[vdW-DF-C09] TaPCl (Cm), +2% biaxial strain in the (001) plane: density of states within about 0.2 eV of the Fermi level = 0.346 states/eV per atom, energy relative to the unstrained cell = 7.065 meV/atom, mean in-plane stress, positive in tension = 3.110 GPa
[SevenNet-0 (machine-learned potential)] FeCo4Ni2 (#160): volume = 10.4 Å³/atom